## a-SiO2 (4.1 Si-CH3/nm²), etch step (*O)2Si(CH3)2 + HF(g) + NH3(g) → (*O)2SiF(CH3) + CH4(g) + NH3(g) (HF replacing CH3, with NH3 as the proton's relay), cleavage of the 1.84 Å bond of the Si initially coordinated by O at 1.64 and 1.65 Å and C at 1.84 and 1.85 Å, cell area 1.45 nm²
transition-state theory on HSE06-D3(BJ)//r2SCAN+rVV10 with a ωB97M-V cluster correction results
remark: r2SCAN+rVV10 missed its lab check on barriers; a higher saddle may lie on the way; may include the release of crowding strain; one patch of a glass that a learned potential made; one site of one small amorphous model
log10 of the elementary-step rate constant in s⁻¹ from the adsorbed state at T = 25 °C: -16.0
log10 of the elementary-step rate constant in s⁻¹ from the adsorbed state at T = 250 °C: -4.3
log10 of the elementary-step rate constant in s⁻¹ from the adsorbed state at T = 600 °C: 1.9